## La2NiO4 (I4/mmm, tetragonal), no spin
r²SCAN results
formation energy per atom: -2.88 eV atom⁻¹

## UPt2Ga (P63/mmc)
r²SCAN results
formation energy per atom: -0.89 eV atom⁻¹

## Sc2FeGa8 (P4/mmm, tetragonal)
r²SCAN results
formation energy per atom: -0.41 eV atom⁻¹

## Hg8Cd7WTe8S8 (P1, triclinic)
r2SCAN+rVV10 results
formation energy per atom: -0.29 eV atom⁻¹

## C40 NbSi2 (P6422, hexagonal)
r²SCAN results
formation energy per atom: -0.54 eV atom⁻¹
expt.: formation enthalpy = -138.2 kJ/mol

## Sc2NiAl8 (P4/mmm)
MS2 results
formation energy per atom: -0.46 eV atom⁻¹

## Hf36AlSn18P17 (P-3m1, trigonal)
r²SCAN results
formation energy per atom: -0.84 eV atom⁻¹

## In4As3N (P-43m, cubic)
r²SCAN results
formation energy per atom: -0.18 eV atom⁻¹

## La4PdSi3 (Pmm2, orthorhombic)
r²SCAN results
formation energy per atom: -0.78 eV atom⁻¹

## In2Te2Se (Cc, monoclinic)
r2SCAN+rVV10 results
formation energy per atom: -0.49 eV atom⁻¹

## Cu3Mo2O9 (P-1, triclinic)
r²SCAN results
formation energy per atom: -1.52 eV atom⁻¹

## Li7Hg2 (P-3m1)
r²SCAN results
formation energy per atom: -0.25 eV atom⁻¹